Computed values

Within optB88-vdW//r²SCAN+rVV10, dichlorobis(cyclopentadienyl)hafnium adsorbed on a full inhibitor layer of bis(dimethylamino)dimethylsilane (bound by SiMe2(NMe2)2 + H* → SiC4H12N* + C2H7N; 1.7 per nm²) on amorphous HfO2 with 6.7 OH/nm² (A = 1.19 nm² per cell) (remark: not checked against measurements; one patch of a glass that a learned potential made) is found to have an E_ads of the molecule (negative = bound) of -0.89 eV.

Mg-doped rocksalt Al0.75Sc0.25N with 18.8% cation substitution and charge-compensating vacancies on 6.25% of the nitrogen sites (relaxed lattice parameters and positions (zero stress), one Al27Sc12Mg9N45 SQS, no configurational averaging) was studied in GGA-PBEsol (remark: not checked against measurements), where its cell parameter a equals 4.236 angstrom.

The Ge-As pair (Ge_Si–As_Si) in quartz (silicon dioxide) (space group P3221) (charge state -1) was studied in r²SCAN (remark: such values missed their lab check), where its initial-state ΔE_B(Si 2p) w.r.t. perfect crystal (one atom at r = 4.3 Å from defect center, higher-valued of 2 site types at this r) equals -0.61 eV, its initial-state O 1s core-level binding-energy shift relative to the perfect crystal (single atom 4.5 Å from the defect center, lower value of the 2 inequivalent sites at that distance) equals -0.99 eV, its initial-state ΔE_B(O 1s) w.r.t. perfect crystal (one atom at r = 4.5 Å from defect center, higher-valued of 2 site types at this r) equals -0.79 eV and its initial-state ΔBE(O 1s) vs. defect-free crystal (single atom at r = 4.6 Å from defect center) equals -1.00 eV.

Within r²SCAN with semicore states, a Ga atom (bonded to 5 O at 1.84 to 2.21 Å) in amorphous InGaZnO4 of low density (5.24 g/cm³) (defect-free, quenched sample 1) (remark: such values missed their lab check; a learned potential made the glass) is found to have a C_Q (e²qQ/h) of ⁷¹Ga of -18.9 MHz.

a Si₂Ge≡Ge• centre near the SiO2/relaxed Si0.75Ge0.25(001) interface (1.4 Å into the Si0.75Ge0.25 from interface 1, total charge 0, reaction: Ge• + H2 → Ge-H + H) was studied in r²SCAN (remark: one path at one site in one model; the released atom ends up bonded, not free; the same calculation in HSE06 missed its lab check), where its back-reaction barrier, E_b,rev equals 0.89 eV.

Within transition-state theory on rev-vdW-DF2//r²SCAN+rVV10, the reaction O-H* + O-HfCl3* → (O)2HfCl2* + HCl (later ligand exchange; following O-H* + HfCl4 → O-HfCl3* + HCl; the grafted Hf is bonded to two O and one OH of the surface) on hydroxylated monoclinic ZrO2(-111), with 4.5 bridging OH per nm² (1.33 nm² cell) (remark: r2SCAN+rVV10 missed its lab check on barriers; the products lie above the transition state; the saddle may be that of another motion) is found to have a lg(k/s⁻¹) at 100 °C of -5.7, a lg(k/s⁻¹) at 200 °C of -1.6, a lg(k/s⁻¹) at 300 °C of 1.1 and a lg(k/s⁻¹) at 400 °C of 3.0.

An ordered alloy with Al substituting for 1 of 16 Si atoms in elemental silicon (space group Fd-3m) (electrically neutral F-43m cell of Si15Al, tensile test along [111], fully relaxed apart from the imposed strain) was studied in GGA-PBEsol, where its σ_true at 15% tensile strain equals 18.0 GPa, its σ_true at 17.5% tensile strain equals 19.0 GPa, its σ_true at 20% tensile strain equals 19.1 GPa and its σ_true at 22.5% tensile strain equals 18.4 GPa.

gaseous Ta(OMe)5 (name: pentamethoxotantalum) was studied in ωB97X-D3(BJ), where its smallest tantalum–oxygen internuclear separation (central atom to ligand) equals 1.897 angstrom, its center-to-ligand d_max(Ta–O) equals 1.920 angstrom, its O-Ta-O bond angle (min.) equals 86 deg and its max. bond angle O-Ta-O equals 173 deg.

PO* dissociation to O* and P* on the Mo(321) surface was studied in rev-vdW-DF2, where its d_TS(O-P), breaking bond equals 1.88 angstrom, its TS imaginary mode frequency with a frozen slab (absolute value) equals 197 cm^-1, its Bader charge on the adsorbate in the transition state (net) equals -1.29 e and its zero-point energy correction to the forward activation energy equals -0.02 eV.

Within PBEsol on r²SCAN geometries, an extra Sn atom in amorphous Ta50Si20N30 (relaxed from the largest voids, mean over sites) (remark: the same calculation in r2SCAN missed its lab check; a learned potential made the glass; single hops understate the barrier to diffusion) is found to have an activation energy of the lowest-barrier elementary jump of 1.81 eV and a saddle-point energy of the lowest-barrier hop relative to bulk Sn of 3.46 eV.

the reaction RuCp(CO)* → Ru(Cp)* + CO* on Ru(10-15) was studied in rev-vdW-DF2 (remark: this method missed its lab check), where its activation energy from the adsorbed reactant equals 0.28 eV.

bond cleavage in Ta(NH)Br2* yielding Ta(NH)Br* + Br* on ε-TaN(10-11) terminated by N atoms was studied in harmonic transition-state theory on optB88-vdW//rev-vdW-DF2 (remark: the same calculation in rev-vdW-DF2 missed its lab check on barriers; the saddle is mainly another motion than the bond's breaking), where its lg(k_fwd/s⁻¹) at 200 °C equals 7.0, its lg(k_fwd/s⁻¹) at 300 °C equals 8.0, its lg(k_fwd/s⁻¹) at 400 °C equals 8.6 and its common logarithm of the rate constant of the back reaction in s⁻¹ per site, at 300 °C and unit coverages equals 6.6.

Ir incorporated on the Al sublattice (Ir_Al) in sapphire (aluminium oxide) (μ_tot(q = +1) = 1 μB, μ_tot(q = 0) = 0 μB) was studied in DD-r²SCAN + one-dimensional multiphonon theory with HSE06 coupling (remark: such values missed their lab check badly, and real capture can be far faster), where its σ_p (direct multiphonon, 300 K, q = 0) equals 5.9e-23 cm².

nickel monosilicide (space group Pnma) (MnP-type, b < a < c, equibiaxial tensile strain in the (001) plane, relaxed along the plane normal) was studied in r²SCAN (remark: not well converged with the k-mesh, so an early peak may not be real), where its true stress averaged over the two in-plane directions at ε_biax = 0.8% equals 2.60 GPa, its true stress averaged over the two in-plane directions at ε_biax = 2% equals 6.10 GPa, its true stress averaged over the two in-plane directions at ε_biax = 4% equals 10.6 GPa, its true stress averaged over the two in-plane directions at ε_biax = 6% equals 13.2 GPa, its true stress averaged over the two in-plane directions at ε_biax = 8% equals 14.9 GPa and its true stress averaged over the two in-plane directions at ε_biax = 9% equals 16.0 GPa.

Within HSE06 on r²SCAN geometries, an O atom (neighbours Ga at 1.86 Å (which has 4 O), Ga at 1.91 Å (4 O), Zn at 2.05 Å (4 O), Zn at 2.05 Å (4 O); 3.43 Å from the defect) at an O vacancy (charge +2; the missing O was bonded to 1 Ga and 2 Zn; nearest metals Zn at 2.5 Å, Zn at 2.5 Å, Ga at 2.9 Å, Ga at 3.1 Å and Ga at 3.4 Å) in amorphous gallium zinc oxide with an atomic Ga:Zn ratio of 1:2 (remark: such values missed their lab check; a learned potential made the glass; includes a lasting rearrangement of the glass) is found to have a C_Q (e²qQ/h) of ¹⁷O of -2.70 MHz and a quadrupole asymmetry parameter η of 0.30.

vacancy-compensated Al-doped ZrO2 in the antipolar Pbca structure, 6.25% Al on cation sites, 1.56% V_O on O sites (polar-phase (111) in-plane lattice, ε_∥ = -2%, this phase in its lowest-energy epitaxial orientation, single quasirandom Zr30Al2O63 supercell) was studied in r²SCAN (remark: not checked against measurements), where its theoretical energy band gap (counting any defect levels) equals 4.20 eV.